First-principles data

GW (G0W0 from r2SCAN) gives rhombohedral ordered In₀.₅Al₂.₅N₂As [R3] (+2.4% biaxial strain in the (0001) plane, other dimensions held) a calculated direct band gap of 2.450 eV.
TASK gives monoclinic Li₂Ba₂ZrS₅ [C2/m] (+1% biaxial strain in the (001) plane, other dimensions held) a calculated direct band gap of 2.242 eV.
Stillinger-Weber (force field) gives orthorhombic ordered ZnS₀.₄Te₀.₆ [Imm2] a bulk elastic modulus of 82 GPa.
HISS gives tetragonal TiV₂N [P4/nmm] a cell volume per atom of 11.3 Å³ per atom.
LDA predicts that orthorhombic TiRuW₂N₄ [Pmm2] (remark: doubtful: it includes the strain energy of another functional's geometry) has a formation energy from the elements of -1.00 eV/atom.
PBEsol predicts that tetragonal ordered Mg₀.₅Cd₀.₅GeAs₂ [I-4] has a cell volume per atom of 24.8 Å³ per atom.
HSE06 gives BeAl2Te3Se [P1] a calculated bandgap energy of 2.45 eV.
BEEF-vdW predicts that tetragonal TiTaO₄ [I4₁md] has a cell volume per atom of 11.6 Å³ per atom.
SG4 predicts that CuPN2 [I-42d] (+0.75% uniaxial strain along [110]) has a cell volume per atom of 9.5 Å³ per atom.
PBEsol predicts that Gd3CsNa2S6 [C2/m] has a transverse elastic wave velocity in the polycrystal of 2.266 km s⁻¹ and a Debye temperature (elastic) of 255.2 K.
GW (G0W0 from HSE06) gives MgYGaO4 [Imma] a calculated bandgap energy of 5.22 eV.
HISS gives tetragonal Rh₂Cu₃ [I4/mmm] (at 8 GPa) (remark: doubtful: it relaxed to a cell whose proportions differ from the given one's by over 8%) a cell volume per atom of 12.4 Å³ per atom.
vdW-DF3-opt1 predicts that orthorhombic YNiB₂ [Amm2] (on the lattice of YNiC2) has a DOS within ~0.2 eV of E_F of 0.696 states/eV per atom and a Fermi-surface average of v_F of 2.545 10⁵ m/s.
HISS predicts that MoW3O8 [Pm-3m] has a calculated bandgap energy of 2.80 eV.
r2SCAN+D3(BJ) predicts that tetragonal magnesium indium selenide [I-42m] (-0.8% biaxial strain in the (110) plane) has a calculated direct band gap of 1.531 eV.
SCAN predicts that rhombohedral Hf₂GaN [R3m] (at 2.5 GPa) has a cell volume per atom of 14.9 Å³ per atom.
r²SCAN predicts that rhombohedral Ti₂W₃ [R-3m] has a cell volume per atom of 15.9 Å³ per atom.
PET-MAD-S 1.6 (machine-learned potential) gives monoclinic AlInSiS [Cc] a transverse elastic wave velocity in the polycrystal of 2.818 km s⁻¹ and a Debye temperature (elastic) of 324.3 K.
HSE06 gives BaSrIrGa [R3m] a formation energy from the elements of -0.45 eV/atom.
GFN1-xTB (tight binding) gives monoclinic ordered In₀.₅Ga₀.₂₅Al₀.₂₅P [Pm] (remark: without LO-TO splitting) a highest-frequency Γ mode without LO–TO splitting of 379 cm-1.
PBEsol+DMFT predicts that hexagonal Sc₃NiGa₂Al₃ [P-62m] has a largest screened d-shell local moment in the paramagnetic phase of 0.000 Bohr magnetons, a max. d-shell μ_inst of 0.990 Bohr magnetons and an effective mass enhancement of 1.023.
r²SCAN gives tetragonal Sc₄RhIn [P4/mmm] a cell volume per atom of 21.3 Å³ per atom.
DD-r2SCANH predicts that tetragonal RbLi₂TeF [P4/mmm] has a calculated direct band gap of 3.338 eV.
PBEsol predicts that triclinic SrAg₂SiS₃Se [P1] has a lattice parameter a of 6.090 Å, a lattice constant b of 6.111 Å, a unit cell dimension c of 6.111 Å, a crystallographic density D_x of 4.807 g/cm^3 and an average distance from each atom to its closest neighbor of 2.361 Å.
PBEsol predicts that tetragonal Rb₂SeCl₄Br₂ [I4/mmm] has a static relative permittivity of 9.1.
PBEsol predicts that rhombohedral ordered In₀.₇₅Al₀.₂₅Sb₀.₂₅As₀.₇₅ [R3m] has a C44 of 23.66 GPa, a Voigt-Reuss-Hill Poisson ratio ν_VRH of 0.289, a Vickers hardness H_V from an empirical formula of 4.073 GPa, an aggregate compressional wave velocity V_P of 4.162 km s⁻¹, a transverse elastic wave velocity in the polycrystal of 2.267 km s⁻¹ and a Debye temperature (elastic) of 246.8 K.
r²SCAN gives monoclinic Cd₃In₃P₃Se₂S [Cm] (at 1 GPa) (remark: without LO-TO splitting) a highest-frequency Γ mode without LO–TO splitting of 349 cm-1.
MACE-MPA-0 (machine-learned potential) gives tetragonal Cu₅Sn₂ [P4/mmm] a bulk elastic modulus of 96 GPa.
HSE06 gives MgSe2 [R-3m] (+3.6% biaxial strain in the (0001) plane) (remark: without LO-TO splitting) a highest-frequency Γ mode without LO–TO splitting of 293 cm-1.
r²SCAN predicts that rhombohedral Ba₂AgO₂Br [R-3m] has a formation energy from the elements of -2.23 eV/atom.
r²SCAN gives TaNbCo6Al4 [I4/mmm] a DOS within ~0.4 eV of E_F of 0.504 states/eV per atom.
PET-OMat-S (machine-learned potential) gives orthorhombic Nb₅Pd [Cmmm] (-2% biaxial strain in the (010) plane) (remark: without LO-TO splitting) a highest-frequency Γ mode without LO–TO splitting of 238 cm-1.